AuBi3 (P4/mmm), at 3 GPa by WC -> density of states within about 0.2 eV of the Fermi level 0.449 states/eV per atom, mean Fermi velocity 11.32 10⁵ m/s
Ti3MoRuCo (P4mm) by r2SCAN meta-GGA -> density of states within about 0.2 eV of the Fermi level 0.663 states/eV per atom, spin polarisation near the Fermi level 5.47 %, largest spin moment on one atom 1.229 μB